Computed values

Calculations on KPbBr3 (Pnma) with DFT (r2SCAN) yield a conduction-band effective mass of 0.67 m₀.

Calculations on monoclinic CaCs2Mn2Te4 (C2/m) (+2.4% (010) biaxial strain) with DFT-PBEsol (remark: doubtful) yield a conduction-band effective mass of 3.90 m₀.

With DFT (r2SCAN), we obtain for tetragonal Cd5OTe4 (I-4m2) a conduction-band effective mass of 0.08 m₀.

Calculations on monoclinic GeHfN2O (Cc) (-0.5% (001) biaxial strain) with hybrid DFT (HSE06) yield a conduction-band effective mass of 0.58 m₀.

Calculations on monoclinic C5H5NO3S (P21/c) (at a pressure of 2 GPa) with DFT (LDA) yield a conduction-band effective mass of 1.83 m₀.

Calculations on hexagonal BN (P-6m2) (+3% uniaxial strain parallel to [1-100]) with rev-vdW-DF2 yield a conduction-band effective mass of 0.75 m₀.

With SG4, we obtain for monoclinic C2H3AgClN (P21/m) (at a pressure of 4.5 GPa) a conduction-band effective mass of 1.66 m₀.

With mBJ, we obtain for orthorhombic AsCd2Cs4Mg2Sb3 (Fmm2) a conduction-band effective mass of 0.25 m₀.

Calculations on Cl6Cs2NaSc double perovskite (-2% (001) biaxial strain) with hybrid DFT (HSE06) (remark: doubtful) yield a conduction-band effective mass of 2.41 m₀.

Calculations on tetragonal BrO4Y3 (P4/mmm) with DFT-PBEsol yield a conduction-band effective mass of 0.40 m₀.

Calculations on triclinic C16H8N2 (P-1) (at a pressure of 2 GPa) with SCC-DFTB+LJ (tight binding) (remark: doubtful) yield a conduction-band effective mass of 7.05 m₀.

Calculations on tetragonal AlB2InN4 (I-42m) with DFT (r2SCAN) yield a conduction-band effective mass of 0.34 m₀.

With DFT-PBEsol, we obtain for In3Al3P4As2 (P3m1) (+2% biaxial strain in the (0001) plane) a conduction-band effective mass of 0.09 m₀.

With DFT (r2SCAN), we obtain for orthorhombic GeHgLi2S2Se2 (Fmm2) (+2% equibiaxial strain in (001), other strain components zero) a conduction-band effective mass of 0.19 m₀.

Calculations on trigonal CGe (P3m1) (at a pressure of 4 GPa) with GFN1-xTB (tight binding) yield a conduction-band effective mass of 0.38 m₀.

Calculations on triclinic C20H10N4O2 (P-1) (at a pressure of 1 GPa) with SG4 yield a conduction-band effective mass of 1.84 m₀.

Calculations on double perovskite NiO6Sr2W (I4/m) (-1% uniaxial strain parallel to [001]) with DFT-PBEsol (remark: doubtful) yield a conduction-band effective mass of 0.71 m₀.

With hybrid DFT (HSE06), we obtain for trigonal Mg2Pb4Se5Te (P-3m1) a conduction-band effective mass of 0.25 m₀.

With DFT (r2SCAN), we obtain for NaInPH (P63mc) a conduction-band effective mass of 0.15 m₀.

With LAK, we obtain for ZnAl2O4 spinel (Fd-3m) (+1% uniaxial strain along [110], other dimensions held) a conduction-band effective mass of 0.37 m₀.

With rev-vdW-DF2, we obtain for trigonal F6H8P2Ti (P-3m1) (remark: doubtful) a conduction-band effective mass of 6.42 m₀.

Calculations on Sr2OPo (P4/nmm) with DFT-PBEsol yield a conduction-band effective mass of 0.31 m₀.

With r2SCAN+rVV10, we obtain for rhombohedral Br2Pb2Se (R-3m) (-3.6% uniaxial strain parallel to [1-100]) a conduction-band effective mass of 0.28 m₀.

Calculations on SnZnTe2 (P63mc) with vdW-DF-cx (remark: doubtful: the gap is so narrow that the bands may be inverted) yield a conduction-band effective mass of 0.28 m₀.